Q: What does r²SCAN+rVV10 give for one Ir atom on free-standing monolayer 1T-HfS2 with one S vacancy in the upper face (where it lands from below) (remark: the spin state depends on the k-mesh)?
A: The Hirshfeld magnetic moment of Ir is 0.01 Bohr magnetons and the N↑ − N↓ is 1 Bohr magnetons.